clean (111) surface of aluminum, Mo atom (in C6MoO5; bonded to 6 C) of reacted Mo(CO)6 (split into C6MoO5 (on Al) and O (on Al)), θ = 0.91 nm⁻²; r2SCAN on r2SCAN+rVV10 geometries (remark: other products may be lower); net Bader charge of the molybdenum atom in the ground state 1.36 e; q_Bader(Mo) with the core hole (hole charge included) 1.06 e; Bader electron gain ΔN of the adsorbate in response to core ionization (overestimates the transferred charge) 0.59
2H-MoS2, hydrogen interstitial adjacent to selenium replacing sulfur (H_i–Se_S), 2H polytype, at the measured lattice, charge +1, atom: Mo with 5 S at 2.37 to 2.40 Å and 1 Se at 2.53 Å, 2.5 Å from the defect; r²SCAN; net Bader charge on Mo in the ground state 1.19 e; Mo Bader charge variation ΔQ with respect to the perfect lattice -0.05 e
clean h-La2O3(0001) surface, Mo atom (bonded to 6 C) of intact adsorbed Mo(CO)6, θ = 0.83 nm⁻²; r2SCAN on r2SCAN+rVV10 geometries (remark: a bond of the surface opens; a little less sure, as it converged slowly); q_Bader(Mo) with the core hole (hole charge included) 1.07 e; Bader electron gain ΔN of the adsorbate in response to core ionization (overestimates the transferred charge) 0.17
an extra Mo atom in amorphous GeS2, charge +2, mean over cells' lowest sites; r²SCAN (remark: a learned potential made the glass; the guest binds to a flaw of the glass in some cells; charge or spin leaves the guest in some cells; an electronic state is unsure); q_Bader(Mo) 1.46 e; total magnetic moment 2 μB